formula & space group & functional & result & lab value \\
\hline
AlB2-type ThAl$_{2}$ & - & DFT (PBEsol) & density 6.95 g/cm³; states at Fermi level 0.20 per eV per atom & density 6.822 g/cm³ (X-ray density) \\
rubidium hexafluoroarsenate & R$\bar{3}$, #148 & r2SCAN+rVV10 & density 3.98 g/cm³; energy above competing phases -267 meV/atom; cohesive energy 3.85 eV/atom & - \\
AcGeTe$_{4}$ & Pmn2$_{1}$, #31 & r2SCAN+D4 & density 6.89 g/cm³; energy above competing phases 29 meV/atom; states at Fermi level 0.14 per eV per atom & - \\
La$_{2}$CoCuI & Amm2, #38 & DFT (r2SCAN) & density 6.50 g/cm³; cohesive energy 4.15 eV/atom; states at Fermi level 0.408 per eV per atom & - \\
AcTeSe & P4/nmm, #129 & DFT (LDA) & density 8.21 g/cm³; states at Fermi level 0.16 per eV per atom & - \\
LaYIr$_{2}$P$_{2}$ & Imm2, #44 & DFT (r2SCAN) & density 9.45 g/cm³; energy above competing phases 38 meV/atom; states at Fermi level 0.53 per eV per atom & - \\
tungsten oxytetrachloride & I4, #79 & rev-vdW-DF2 & density 4.04 g/cm³ & density 3.95 g/cm³ (tetragonal) \\
Fe3Al2Ge3 & P-1 & DFT (r2SCAN) & density 6.86 g/cm³; cohesive energy 4.13 eV/atom; states at Fermi level 0.216 per eV per atom & - \\
NdAuAs2 & Pnma, no. 62 & r2SCAN+rVV10 & density 9.48 g/cm³; energy above competing phases 15 meV/atom; states at Fermi level 0.11 per eV per atom & - \\
cesium platinum iodide & I4mm, #107 & r2SCAN+rVV10 & density 5.58 g/cm³; energy above competing phases 55 meV/atom; cohesive energy 2.71 eV/atom & - \\
Be2P2S6 & P-1 & r2SCAN+rVV10 & density 2.42 g/cm³; energy above competing phases 84 meV/atom; cohesive energy 3.87 eV/atom & - \\
lithium orthoniobate & Cmcm, #63 & r2SCAN+rVV10 & density 4.06 g/cm³; energy above competing phases 61 meV/atom; cohesive energy 5.48 eV/atom & - \\